Computed values

Hf4BN3 (space group R-3m)
functional: DFT-r2SCAN
net magnetic moment: 0.00 μB/atom

NaAgGe (space group Imm2)
functional: DFT-r2SCAN
volume: 20.5 Å³/atom